DFT results

compound  case  method  remark  result
a bilayer of SnSSe (Se-Sn-S from the bottom) on HfSe2 in AbC BcA stacking  sites lettered from the bottom, anions in capitals, strained to a common lattice  optB86b-vdW  not checked against measurements  valence-band maximum (VBM) vs. vacuum above the slab -6.066 eV; E_CBM − E_vac (top side) -5.698 eV
parallel bilayer of H-WTe2 on SnS2 in AbC BcB stacking  sites lettered from the bottom, anions in capitals, strained to a common lattice  r2SCAN+rVV10  not checked against measurements; rough, as the gap is nearly or fully closed  absolute K-point VBM position (referenced to the vacuum above) -4.953 eV; share of the VBM partial charge density in layer 1 from the bottom 0.00 %; share of the VBM partial charge density in layer 2 from the bottom 100 %; CBM energy at the M point referenced to the top-surface vacuum level -4.909 eV; wavefunction weight on layer 1 from the bottom at the conduction band edge E_c 95 %; wavefunction weight on layer 2 from the bottom at the conduction band edge E_c 5 %
a bilayer of α-In2Se3-type Ga2Te3 (fourfold side down) on α-In2Se3-type Ga2Te3 (fourfold side up) in AcBbA BcCaB stacking  sites lettered from the bottom, anions in capitals  rev-vdW-DF2 with spin-orbit coupling  not checked against measurements; rough, as the gap is nearly or fully closed; a layer's own planes slip at some shifts, so it may keep its form only by symmetry  VB edge position at Γ relative to E_vac on the upper side -5.153 eV; share of the VBM partial charge density in layer 1 from the bottom 25 %; share of the VBM partial charge density in layer 2 from the bottom 75 %; CBM energy at the M point referenced to the top-surface vacuum level -5.124 eV; wavefunction weight on layer 1 from the bottom at the conduction band edge E_c 75 %; wavefunction weight on layer 2 from the bottom at the conduction band edge E_c 25 %
PtSSe (S/Pt/Se, bottom to top) atop monolayer HfS₂, AbC AcB stacking  sites lettered from the bottom, anions in capitals, strained to a common lattice  optB86b-vdW  not checked against measurements  valence-band maximum (VBM) vs. vacuum above the slab -5.540 eV; E_CBM − E_vac (top side) -4.664 eV
SnGeSSe monolayer of the SnS structure type whose top side carries Ge and Se and whose bottom side carries Sn and S  relaxed from a polar start  LDA  not checked against measurements  valence-band maximum (VBM) vs. vacuum above the slab -4.729 eV; E_CBM − E_vac (top side) -3.790 eV
4-layer GaSe with AbbA BccB CaaC BccB stacking  sites lettered from the bottom, anions in capitals  r2SCAN+rVV10  not checked against measurements  E_VBM relative to the top-surface vacuum level, at k = Γ + 0.07(K − Γ) -5.489 eV; share of the VBM partial charge density in layer 1 from the bottom 13 %; share of the VBM partial charge density in layer 2 from the bottom 35 %; share of the VBM partial charge density in layer 3 from the bottom 37 %; share of the VBM partial charge density in layer 4 from the bottom 14 %; vacuum-aligned CBM at the Gamma point (top-side vacuum reference) -3.781 eV